Computed values

r2SCAN+rVV10 and r2SCAN predicts that CuAlSnSe4 (I-4) has an elastic constant (C11) of 60.7 GPa, an elastic constant (C12) of 30.8 GPa, an elastic constant (C13) of 33.8 GPa, an elastic constant (C33) of 65.3 GPa, an elastic constant (C44) of 32.5 GPa and an elastic constant (C66) of 34.1 GPa.
r2SCAN+U and HSE06 predicts that Co3Mg2CuO8 (#160) has an elastic constant (C11) of 335 GPa, an elastic constant (C12) of 143 GPa, an elastic constant (C13) of 119 GPa, an elastic constant (C33) of 314 GPa, an elastic constant (C44) of 43.4 GPa and an elastic constant (C14) of 21.7 GPa.